When C14 Laves phase TiCr₂ (at 6 GPa) is calculated with PBEsol, the DOS within ~0.4 eV of E_F is 0.732 states/eV per atom. When LiHF₂ (R-3m, No. 166) is calculated with SevenNet-0 (machine-learned potential), the atomic volume is 9 Å3/atom.